We ran HSE06 hybrid DFT on an O-vacancy defect with 2 added F near the interface of amorphous SiO₂ on amorphous InGaZnO₄, model 2 (within non-crystalline SiO₂, 5.7 Å from interface no. 2) (remark: one site in one model; a lower state of another sort isn't counted; not checked against measurements) and found that its binding energy (positive if bound) relative to 2 free F atoms (Fermi level at the VBM of amorphous InGaZnO4) is 6.53 eV and its binding energy (positive if bound) relative to 2 free F atoms (Fermi level at mid-gap of amorphous InGaZnO4) is 9.15 eV.

We ran r2SCAN-D4/SMD//B3LYP-D4 on the wet-etch step in which HCl in water breaks the Al-N bond of the AlN cluster model Al(OH)₂(H₂O)-NH₂ (3 more waters included explicitly, 1 mol dm⁻³ etchant with its components already associated, metal first takes up the new ligand) (remark: this method missed its lab check; the change with temperature is unreliable; the metal has fewer neighbors than in many solids, so may react far more easily than its film; the metal may hold too few waters; ωB97M-V's barriers on metals are below measured ones) and found that its log10 of the Eyring rate per bond in s⁻¹ (80 °C, 1 mol/L of preassociated etchant) is 6.3.

When P substituting for Mo at the coincidence interface of tetragonal MoSi2(110) with Si-terminated 3C-SiC(111) (one solute atom per 0.71 nm², matched at 4:9 surface cells, rotated by 0.1°, SiC strained by -2% and -2.3%) is calculated with DFT (PBEsol) (remark: the same calculation in r2SCAN missed its lab check; an idealized interface, with no sites tried inside the SiC; includes a transfer of charge that parted faces wouldn't have), the Rice-Wang change in the work of separation per solute atom (negative if embrittling) (solute on the SiC fracture surface) is -3.33 eV.

We ran RPBE//rev-vdW-DF2 on MoCl₄ on the (321) surface of molybdenum precovered with 12.6 NH species per nm² (1.11 nm² surface supercell) (remark: the same calculation in rev-vdW-DF2 missed its lab check on clean surfaces; it may split as it lands) and found that its adsorption energy (negative if bound) is -2.72 eV.

We ran HSE06 hybrid DFT on the Mg–Nb complex (Mg_{Zr}–Nb_{Zr}) in monoclinic zirconia in P2₁/c (charge -2, spin 1/2, about C1 symmetry, nucleus: O with 1 Nb at 2.01 Å and 2 Zr at 2.09 to 2.14 Å, 2.01 Å from the atom with the most spin) and found that its principal ¹⁷O hyperfine value (smallest in size) is -2.97 MHz, its principal ¹⁷O hyperfine value (middle in size) is 5.80 MHz, its principal ¹⁷O hyperfine value (largest in size) is 8.40 MHz and its core-polarization part of the isotropic ¹⁷O hyperfine coupling is 0.40 MHz.

When the InP(110)-supported Al_4 cluster (bare support) (most stable structure located, not reacted with the substrate) is calculated with rev-vdW-DF2 (remark: the same calculation in r2SCAN+rVV10 missed its lab check; may include a change of the surface itself; the intact adatom is only metastable; rests on an intact structure that is metastable against reacting with the surface; the flat form isn't level), the binding energy per atom against isolated adatoms (positive if bound) is 0.39 eV and the energy to detach one atom as an isolated adatom is 0.62 eV.

We ran r2SCAN ΔSCF on r2SCAN+rVV10 geometries on a Si atom (in Cl2Si; bonded to 2 Cl, and to 2 O of the surface) of reacted SiCl4 (split into Cl2Si (on O) and 2 × Cl (on Ga)) on bare (010) β-Ga₂O₃ (coverage 0.73 × 10¹⁴ cm⁻²) (remark: its lab check passed, but had no case like this; the surface is metastable, as it has a lower form; other products may be lower) and found that its core-level Si 2p3/2 binding energy (from the vacuum level of the adsorbate-free surface, calibrated to one measured line) is 108.72 eV.

We ran r2SCAN+rVV10 on a Ru atom (bonded to H and 5 C, and to O and 3 Ru of the surface) of intact adsorbed (benzene)(1,3-cyclohexadiene)ruthenium on Ru(0001), with a quarter layer of O in hcp hollows (2×2) (coverage 0.99 per nm²) (remark: partly dissociated, with a bond stretched by over 18%; at best metastable, as a reacted form is lower) and found that its bond length Ru-H is 1.91 Å, its shortest bond length Ru-C is 2.12 Å, its longest bond length Ru-C is 2.35 Å, its bond length Ru-O (to the surface) is 2.38 Å, its shortest bond length Ru-Ru (to the surface) is 2.56 Å and its longest bond length Ru-Ru (to the surface) is 2.94 Å.